- Ba4Hf3O10 (I4/mmm, no. 139): r2SCAN+rVV10 G-modulus 83 GPa, tensile modulus 211 GPa